With HISS, we obtain for interstitial O near the interface of SiO2 on Si(001) under 1.5% biaxial tension (8.3 Å into the Si from interface 1, bonded to 2 Si at charge 0) (remark: one site in one model; shallow levels aren't counted) a stable charge q for EV ≤ EF ≤ EC of Si of 0.00 e.